compound; symmetry; case; functional; remark; result
AgCuIn2Se4; I-4; electrons; HSE06 with spin–orbit coupling; -; "maximum S²σ/τ at room temperature 1.1 ×10¹⁰ W/(m K² s); maximum S²σ/τ at 600 K 3.1 ×10¹⁰ W/(m K² s); maximum S²σ/τ at 900 K 5.6 ×10¹⁰ W/(m K² s)"
ZrFeIrAl intermetallic; F-43m; -; r2SCAN; -; static k value 44.3
Tl2Au2P2Se6; C2/m; -; HSE06 with spin–orbit coupling; -; Seebeck coefficient at zero doping and T = 900 K -492 μV/K
strontium calcium magnesium phosphide SrCaMgP2; Cmc21; -; r2SCAN+rVV10; without LO-TO splitting; top zone-centre optical mode 352 cm-1